DFT results

crystal	symmetry	method	volume per atom [Å³ per atom]
IrBa<sub>2</sub>O<sub>4</sub>	No. 139	PET-OMAD-S (machine-learned potential)	15.0